Computed values

compound  system  theory  remark  result
isolated neutral H–Ni diatomic system  lowest-lying state found, measured from the free-atom dissociation limit  scalar-relativistic ωB97M-V  not checked against measurements  potential energy of interaction with the atoms 0.05 Å apart 5570.8 eV; potential energy of interaction with the atoms 0.07 Å apart 3514.6 eV; potential energy of interaction with the atoms 0.1 Å apart 2074.1 eV; potential energy of interaction with the atoms 0.125 Å apart 1459.7 eV; potential energy of interaction with the atoms 0.15 Å apart 1078.2 eV; potential energy of interaction with the atoms 0.2 Å apart 636.6 eV
isolated neutral Li–Pd diatomic system  lowest-lying state found, measured from the free-atom dissociation limit  scalar-relativistic CCSD(T)  not checked against measurements  potential energy of interaction with the atoms 0.1 Å apart 9309.4 eV; potential energy of interaction with the atoms 0.125 Å apart 6409.7 eV; potential energy of interaction with the atoms 0.15 Å apart 4643.1 eV; potential energy of interaction with the atoms 0.2 Å apart 2733.0 eV; potential energy of interaction with the atoms 0.25 Å apart 1772.3 eV; potential energy of interaction with the atoms 0.3 Å apart 1193.3 eV
isolated neutral P–Re diatomic system  lowest-lying state found, measured from the free-atom dissociation limit  scalar-relativistic ωB97M-V  not checked against measurements  potential energy of interaction with the atoms 0.6 Å apart 863.7 eV; potential energy of interaction with the atoms 0.7 Å apart 510.5 eV; potential energy of interaction with the atoms 0.8 Å apart 314.2 eV
an isolated pair of neutral B and Te atoms  lowest electronic state found, relative to the separate atoms  scalar-relativistic LDA  not checked against measurements  potential energy of interaction with the atoms 0.15 Å apart 8588.3 eV; potential energy of interaction with the atoms 0.2 Å apart 5040.4 eV; potential energy of interaction with the atoms 0.25 Å apart 3157.1 eV; potential energy of interaction with the atoms 0.3 Å apart 2077.3 eV; potential energy of interaction with the atoms 0.35 Å apart 1435.9 eV; potential energy of interaction with the atoms 0.4 Å apart 1035.9 eV